intermediate in the aqueous oxidation of the Si-H bond of SiH(SiH3)2-H (a cluster model of silicon) by H2O2, 1 further explicit water, etchant at 1 mol/L, multistep oxidation; at this point: adduct | ωB97M-V/SMD//B3LYP-D4 | Wiberg bond index (WBI) for the Si-H bond to the departing group: 0.90 | intrinsic atomic orbital (IAO) charge on the Si center: 0.34 e | q_IAO(leaving H): -0.15 e | Si-O WBO (newly formed bond): 0.26
intermediate in the aqueous oxidation of the Si-H bond of Si-H at a corner of a ten-atom cage cut from silicon and capped with H, as on a (111) face (a cluster model of silicon) by H2O2 with F⁻, 3 further explicit waters, etchant at 1 mol/L, its parts already together, multistep oxidation; at this point: adduct | ωB97M-V/SMD//B3LYP-D4 | Wiberg bond index (WBI) for the Si-H bond to the departing group: 0.89 | intrinsic atomic orbital (IAO) charge on the Si center: 0.42 e | q_IAO(leaving H): -0.15 e | Si-O WBO (newly formed bond): 0.39
first transition state in the aqueous oxidation of the Si-H bond of SiH2(GeH3)-H (a cluster model of SiGe) by H2O2 with NH3, 3 further explicit waters, etchant at 1 mol/L, its parts already together, multistep oxidation; at this point: Si-O forms | ωB97M-V/SMD//B3LYP-D4 | Wiberg bond index (WBI) for the Si-H bond to the departing group: 0.94 | intrinsic atomic orbital (IAO) charge on the Si center: 0.49 e | q_IAO(leaving H): -0.15 e | Wiberg bond index of the forming Si–O bond: 0.17